{"formula": "bare W(110) slab", "case": "HfCl4 adsorbed on a full inhibitor layer of butanal (bound by butanal → C4H7O* + ½ H2; 4.0 per nm²), less one molecule per cell,, 1.48 nm² supercell", "xc": "transition-state theory on optB88-vdW//r²SCAN+rVV10", "remark": "not checked against measurements; with estimated vibrations", "Arrhenius activation energy of molecular desorption at 250 °C [eV]": 2.00, "log10 k_des (k_des in s⁻¹) for desorption of the intact molecule at 150 °C": -5.6, "log10 k_des (k_des in s⁻¹) for desorption of the intact molecule at 250 °C": -1.0, "log10 k_des (k_des in s⁻¹) for desorption of the intact molecule at 350 °C": 2.1}
{"formula": "the reaction CCN* → CN* + C* on Si-terminated NbSi2(10-12)", "xc": "r²SCAN+rVV10//rev-vdW-DF2", "remark": "the same calculation in rev-vdW-DF2 missed its lab check; the surface itself rearranges", "forward activation barrier from the adsorbed reactant [eV]": 1.62}
{"formula": "WC", "sg": "P6̄m2", "case": "isolated 0.99 nm thick (0001) slab, 7-layer slab, W-terminated on both sides", "xc": "RPBE on rescaled r²SCAN geometries", "remark": "this method missed its lab check on elements' work functions", "workfunction ϕ [eV]": 4.82}
{"formula": "alpha-Si₃N₄", "sg": "P31c", "case": "Er substituting for Si (Er_Si), Wyckoff 6c, CN = 4 (N), d_avg = 1.74 Å, μ_i = μ_i(elemental phase)", "xc": "rev-vdW-DF2 with HSE06 band edges", "remark": "not converged with the cell's size; the guest's 4f shell is frozen; not checked against measurements", "formation energy ΔE_f with the Fermi level at the center of the bandgap [eV]": 1.48, "stable charge state q at midgap E_F [e]": -1}
{"formula": "interstitial H in amorphous In-Ga-Zn oxide (In:Ga:Zn = 1:4:1)", "case": "174-atom sample no. 5", "xc": "HISS + transition-state theory with r²SCAN prefactors", "remark": "a learned potential made the glass; the activation energy is too high, to judge by measurements; the highest saddle's energy is only estimated", "log₁₀(D / cm² s⁻¹) in charge state +1 at 100 °C": -23.0, "log₁₀(D / cm² s⁻¹) in charge state +1 at 200 °C": -18.3, "log₁₀(D / cm² s⁻¹) in charge state +1 at 300 °C": -15.3, "log₁₀(D / cm² s⁻¹) in charge state +1 at 400 °C": -13.2}
{"formula": "CuAl₂", "sg": "I4/mcm", "case": "N atoms dispersed at random in the lattice interstices, c = 6.2/100 per lattice site, no phonons, direction-averaged", "xc": "LDA + Kubo-Greenwood on PBEsol geometries", "remark": "not checked against measurements", "ρ_res [μΩ·cm]": 51.7, "specific residual resistivity of the defects ρ_0/c [μΩ cm per % of sites]": 8.4}
{"formula": "gas-phase reaction Te(tBu)2 + NH3 → Te(tBu)(NH2) + isobutane", "xc": "ωB97M-V//PBE0-D3(BJ)", "remark": "not checked against measurements", "enthalpy change of the reaction at 298 K [kJ mol⁻¹]": 9.9, "reaction Gibbs free energy at 298 K and 1 bar [kJ mol⁻¹]": 2, "reaction Gibbs free energy at 500 K and 1 bar [kJ mol⁻¹]": -4, "reaction Gibbs free energy at 700 K and 1 bar [kJ mol⁻¹]": -10}
{"formula": "amorphous InGaZnO4 of low density (5.53 g/cm³)", "case": "Zn atom (neighbours O at 1.89, 1.95, 2.07 and 2.30 Å; H at 1.79 Å; nearest metal Ga at 2.79 Å; 1.79 Å from the defect) at interstitial H (charge 0; as H on metal; nearest metals Zn at 1.8 Å, In at 2.4 Å, Zn at 2.5 Å, In at 2.9 Å and Ga at 3.2 Å)", "xc": "r²SCAN", "remark": "a learned potential made the glass; this form is never the stable one in HSE06", "l = 0 component of the spin population in the atom's PAW augmentation sphere [electrons]": -0.015, "α minus β p-electron population in the atom's PAW sphere [electrons]": 0.009, "d spin density integrated over the atom's PAW sphere [electrons]": 0.063}
{"formula": "amorphous 1:3:6 indium-gallium-zinc oxide", "case": "O atom (of a hydroxyl; neighbours Ga at 1.86 Å (which has 4 O), Zn at 1.91 Å (4 O); H at 1.005 Å; 1.0 Å from the defect) at interstitial H (charge +1; as a hydroxyl; nearest metals Zn at 2.4 Å, Ga at 2.5 Å, Zn at 2.6 Å, Zn at 2.8 Å and Zn at 2.9 Å), broadening of 1 eV, energy axis shifted so the ZnO peak matches experiment", "xc": "r²SCAN with half a core hole", "remark": "such values missed their lab check; a learned potential made the glass", "X-ray absorption onset E_onset at the O K edge (0.25 Mb criterion) [eV]": 534.08, "intensity-weighted mean energy of the O K-edge absorption (528–548 eV) [eV]": 540.66, "O K-edge XANES peak energy (peak 1 of 2) [eV]": 541.2, "energy of the 2nd of 2 peaks in the O K-edge XANES [eV]": 546.5}
{"formula": "bare monoclinic HfO₂(001) substrate", "case": "ordered monolayer of the thiol C12H10S (R-SH → RS* + H*, R = biphenyl-4-yl, H* on a surface anion), surface density 3.79 molecules per nm², 2 in each cell", "xc": "rev-vdW-DF2", "remark": "this kind of calculation missed its lab check", "height of the monolayer's topmost atom above that of the uncoated surface, excluding hydrogen atoms [Å]": 7.8}
{"formula": "the gas-phase reaction TiBr3 → TiBr2 + Br", "xc": "ωB97M(2)//PBE0-D3(BJ)", "remark": "not checked against measurements", "molar reaction enthalpy at 298 K [kJ mol⁻¹]": 366.2}
{"formula": "reaction Ru(acac)3* → Ru(CH3C(O)CHC(CH2)O)(acac)2* + H* on Ru(0001) precovered with 7.5 H per nm²", "case": "1.59 nm² cell, acac: acetylacetonate", "xc": "RPBE//rev-vdW-DF2", "remark": "the reactant is unbound in this method, so this means little", "forward activation barrier from the adsorbed reactant [eV]": 0.26}
{"formula": "pristine NiAl (110) facet", "case": "C atom (in C6H18N3Si; bonded to 3 H and N; one of 6 alike) of reacted SiH(NMe2)3 (split into C6H18N3Si (on Al and Ni) and H (on Ni)), surface concentration Γ = 1.08 nm⁻²", "xc": "PBEsol ΔSCF on r²SCAN+rVV10 geometries", "remark": "its lab check passed, but had no case like this; other products may be lower; the hole is probably overscreened in this small cell", "C 1s XPS peak position on a Fermi-referenced binding-energy scale calibrated with one measured line [eV]": 285.79}
{"formula": "isolated neutral Mn–Hg atom pair", "case": "energetically lowest electronic state obtained", "xc": "scalar-relativistic r²SCAN", "HOMO energy at 0.3 Å [eV]": -1.69, "HOMO energy at 0.35 Å [eV]": -3.21, "HOMO energy at 0.4 Å [eV]": -4.67, "HOMO energy at 0.45 Å [eV]": -4.79, "HOMO energy at 0.5 Å [eV]": -4.88, "HOMO energy at 0.6 Å [eV]": -4.52}
{"formula": "gas-phase electron-impact dissociative ionization e + SeF₅ → SeF₄⁺ + F + 2e", "xc": "r²SCAN-D4//ωB97X-D3(BJ)", "remark": "not checked against measurements", "minimum energy thermochemically required for the reaction at 0 K [eV]": 13.69}
{"formula": "ordered Ge₀.₂₅Si₀.₇₅", "sg": "P4̄m2", "case": "Pd substituting for Ge (Pd_Ge), alloy with ordered site occupancies, growth conditions best suited to forming the defect, μ_Pd − μ_Pd(elemental) = -1.02 eV, μ_Ge − μ_Ge(elemental) = 0 eV", "xc": "r²SCAN with HSE06 band edges", "remark": "the defect may not keep this charge in a larger cell; not checked against measurements", "formation energy at the VBM for charge state -2 [eV]": 4.19}